Simulation summary

Ag2CuAsS4 in I-4, #82, substitutional mercury impurity at the silver site (site 1 of 2), site fraction 1/8 | BEEF-vdW (remark: doubtful: it includes the strain energy of another functional's geometry) | ΔE_sub: 0.77 eV